compound & symmetry & case & functional & remark & result \\
\hline
TiAg2Al & Fm-3m & on the lattice of TiCu2Al & PBEsol & - & density of states within about 0.2 eV of the Fermi level 0.521 states/eV per atom; mean Fermi velocity 4.477 10⁵ m/s; shear modulus (Hill average) 63.08 GPa; Young's modulus (Hill average) 176.8 GPa; elastic constant C11 315.0 GPa; elastic constant C12 291.2 GPa \\
HfCu4Zn & F-43m & -1% uniaxial strain along [110] & LDA & - & density of states within about 0.2 eV of the Fermi level 0.196 states/eV per atom \\
TiNbBi & P4/nmm & - & optB88-vdW & - & density of states within about 0.2 eV of the Fermi level 0.584 states/eV per atom \\
L12 ErPt$_3$ & - & - & PBEsol & doubtful & density of states within about 0.2 eV of the Fermi level 1.542 states/eV per atom \\
TaMoRuCo5 & Pmm2 & - & LDA & - & density of states within about 0.2 eV of the Fermi level 0.953 states/eV per atom \\
trigonal SnPdTe$_3$Se & P3m1 & +1.5% (0001) biaxial strain, out-of-plane dimension fixed & r²SCAN & - & density of states within about 0.2 eV of the Fermi level 0.400 states/eV per atom; energy relative to the unstrained cell 4.846 meV/atom; mean in-plane stress, positive in tension 1.851 GPa \\
tetragonal Nb$_5$Se$_4$ & I4/m & under +2.25% shear between [001] and [100] & GFN1-xTB (tight binding) & - & density of states within about 0.2 eV of the Fermi level 1.268 states/eV per atom; energy relative to the unstrained cell 1.170 meV/atom; shear stress 0.822 GPa \\
hexagonal WAs & P6$_3$/mmc & - & r²SCAN & - & density of states within about 0.2 eV of the Fermi level 0.695 states/eV per atom \\
hexagonal Pt$_2$Zn$_4$GaSi & P$\bar{6}$m2 & - & TASK & - & density of states within about 0.2 eV of the Fermi level 0.127 states/eV per atom \\
orthorhombic KAsTe$_3$ & Immm & - & mBEEF & - & density of states within about 0.2 eV of the Fermi level 0.439 states/eV per atom \\
ZrWMn4 & F-43m & - & r²SCAN & - & density of states within about 0.2 eV of the Fermi level 1.500 states/eV per atom \\
monoclinic Ba$_3$CaLa$_2$N$_4$ & Pm & pressure: 3 GPa & PBEsol & - & density of states within about 0.2 eV of the Fermi level 0.335 states/eV per atom \\
La₂TbAg & I4/mmm, no. 139 & - & r²SCAN & - & density of states within about 0.2 eV of the Fermi level 2.195 states/eV per atom; spin polarisation near the Fermi level -46.12 %; largest spin moment on one atom 6.022 μB \\
TiBrI2 & Ama2 & +3% uniaxial strain along [010], other dimensions held & rVV10 & doubtful: the k-mesh, or the interpolation on it, may be too coarse & density of states within about 0.2 eV of the Fermi level 0.982 states/eV per atom; spin polarisation near the Fermi level 53.37 %; largest spin moment on one atom 0.151 μB \\
tetragonal BaAl$_4$ & I4/mmm & +1.5% (001) biaxial strain, out-of-plane dimension fixed & PBEsol & - & density of states within about 0.2 eV of the Fermi level 0.295 states/eV per atom; energy relative to the unstrained cell 3.710 meV/atom; mean in-plane stress, positive in tension 1.678 GPa \\
tetragonal gallium(II) selenide & I4/mmm & - & r²SCAN & - & density of states within about 0.2 eV of the Fermi level 0.082 states/eV per atom \\
rhombohedral Cu$_3$Se$_2$ & R32 & pressure: 16 GPa & r2SCAN+SOC & - & density of states within about 0.2 eV of the Fermi level 0.740 states/eV per atom \\
cubic RuCuZn$_2$ & Fm$\bar{3}$m & - & vdW-DF3-opt2 & - & density of states within about 0.2 eV of the Fermi level 0.302 states/eV per atom; mean Fermi velocity 6.198 10⁵ m/s \\
V2Se & P4/nmm & +2.4% uniaxial strain along [001] & HSEsol & - & density of states within about 0.2 eV of the Fermi level 0.489 states/eV per atom \\
hexagonal LuV$_2$ & P6/mmm & - & MS-PBEl & - & density of states within about 0.2 eV of the Fermi level 0.933 states/eV per atom; mean Fermi velocity 2.997 10⁵ m/s \\
cubic NiCu & Pm$\bar{3}$m & - & r²SCAN & - & density of states within about 0.2 eV of the Fermi level 1.421 states/eV per atom; mean Fermi velocity 1.986 10⁵ m/s; spin polarisation near the Fermi level -68.78 %; largest spin moment on one atom 0.228 μB \\
monoclinic MnCoFe$_2$Ni$_2$ & P2/m & constrained to the MnCoPt$_2$Ni$_2$ lattice & r²SCAN & - & density of states within about 0.2 eV of the Fermi level 0.692 states/eV per atom; spin polarisation near the Fermi level -61.02 %; largest spin moment on one atom 3.743 μB \\
orthorhombic Ag$_5$Pt$_4$Ni & Pmmm & - & LDA & - & density of states within about 0.2 eV of the Fermi level 0.867 states/eV per atom; shear modulus (Hill average) 36.31 GPa; Young's modulus (Hill average) 102.9 GPa; largest spin moment on one atom 0.034 μB; Poisson's ratio (Hill average) 0.416; longitudinal speed of sound in a polycrystal 4.061 km/s \\
HfMnCoPt & Pmmm & - & PBEsol+SOC & - & density of states within about 0.2 eV of the Fermi level 0.633 states/eV per atom; largest spin moment on one atom 3.064 μB; largest orbital moment on one atom, in size 0.044 μB \\